DFT results

When wurtzite AlAs (#186) (biaxially strained by +3% in the (0001) plane) is calculated with GW (G0W0@PBE), the calculated E_gap is 1.83 eV. Experimentally, unstrained AlAs (F-43m) has a band gap of 2.2 eV (298 K).